Computed values

- Ag2Cu2Zn (space group R-3m, rhombohedral): DFT (PBEsol) DOS within ~0.2 eV of E_F 0.278 states/eV per atom
- Ge2H12B2N2 (space group P21/c, monoclinic): HSE06 hybrid DFT computed E_g^dir 5.126 eV
- RuO4 (space group C2/c, monoclinic), -1% equibiaxial strain in (100): r²SCAN+D3(BJ) total energy per atom referenced to zero strain 0.638 meV/atom, mean in-plane normal stress in the tension-positive convention -0.373 GPa
- LiSrHfNbO6 (space group F-43m): DFT (PBEsol) mean atomic volume 13.0 Å³ per atom